Simulation summary

According to PBEsol+DMFT, Bi(Cd) in Cd₂MnSbO₆ (C2/m, #12) (1 of 8 replaced) (remark: not the ground state) has a largest lasting moment of a d shell in the paramagnet of 4.720 μB and a largest instantaneous moment of a d shell of 4.748 μB.
At the HSE06 level, the (11-20) surface of AgCrTe2 (R-3m) (7.9 Å film) (remark: doubtful: it includes the strain energy of another functional's geometry) shows a surface energy of 0.44 J/m2.
According to PBEsol, the (0001) surface of Ag8Cu (R-3) (20.8 Å film) has a computed band gap of 0.00 eV.
At the r2SCAN level, Zn substituting for Ga (next to 1 Ga and 3 Te) in a sheet of Ga2TeS (1 in 18) (remark: doubtful) shows a work function of 5.13 eV.
According to PBEsol, a neutral V vacancy (site 1 of 3) in V3Rh5 (Amm2) (32-atom cell) has a density of states within about 0.4 eV of the Fermi level of 1.031 states/eV per atom, a spin polarisation near the Fermi level of 0.06 %, a net spin moment of the cell of 1.045 μB and a largest spin moment on one atom of 0.283 μB.
According to TASK, the (110) surface of Ta₂RuNiSn₂ (I4̄2d, #122) (film 8.6 angstroms in thickness) has an ionization energy of 4.02 eV.
According to HSE06, a (10-10) film of Li3LaAs2 (about 11 Å thick) has an ionization energy of 4.15 eV.
At the HSE06 level, Li(Zn) (site 2 of 2) in ordered Cd₀.₂₅Zn₀.₇₅Se (Pmm2, #25) (1 of 12 replaced) (remark: doubtful: it includes the strain energy of another functional's geometry) shows a substitution energy of 0.76 eV.
According to r2SCAN, Ni(Pt) (site 2 of 2) in Pt₃AuZn₄ (P4/mmm, #123) (1 of 12 replaced) has a substitution energy of 0.82 eV.
At the HSE06 level, Fe₃Al (I4/mmm, #139) (remark: doubtful: the cells may be in different spin or electronic states, so their differences needn't come from the stated change) shows a density of states within about 0.4 eV of the Fermi level of 0.412 states/eV per atom, a spin polarisation near the Fermi level of -40.49 % and a largest spin moment on one atom of 2.904 μB. When Fe3Al (Fm-3m) is measured, the ordered moment is 2.2 μB (for Fe, Fe_I site with eight Fe neighbours, ordered compound).
According to HSE06, Hf substituting for Nb (7-fold site) in Nb3B4 (C2/m) (1 in 15) has a density of states within about 0.4 eV of the Fermi level of 0.236 states/eV per atom.
At the HSE12s level, the (001) surface of AuCu₃Al₂ (I4₁/amd, #141) (film 5.7 angstroms in thickness) shows a computed band gap of 0.00 eV.